1. rhombohedral Mn4Fe3Al in #166: DFT (r2SCAN) magnetization M 1.59 μB per atom
2. tetragonal EuTi2Sb2O in #123: DFT (r2SCAN) magnetization M 1.01 μB per atom
3. monoclinic HfTi4N4 in #12: DFT (r2SCAN) magnetization M 0.00 μB per atom
4. orthorhombic ZnAlAsS in #31: DFT (r2SCAN) magnetization M 0.00 μB per atom